PBEsol predicts that diffusion of interstitial Cr in sinoite (Si$_{2}$N$_{2}$O) (path: the lowest for long-range travel along one line, charge +1) (remark: the supercell may bias an open shell's anisotropy; not checked against measurements) has a dE_m/dε for in-plane biaxial strain, (001) plane (ε > 0 in tension) of -97 meV/% and a dE_m/dε (uniaxial stress ∥ [100], tensile ε > 0) of -4 meV/%. PBEsol gives Ni migration by the interstitial mechanism in ZrSiO4 (space group I41/amd) (path: the lowest for long-range travel along one line, charge +2) (remark: the supercell may bias an open shell's anisotropy; not checked against measurements) a dE_m/dε for in-plane biaxial strain, (001) plane (ε > 0 in tension) of -77 meV/% and a dE_m/dε (uniaxial stress ∥ [100], tensile ε > 0) of -36 meV/%.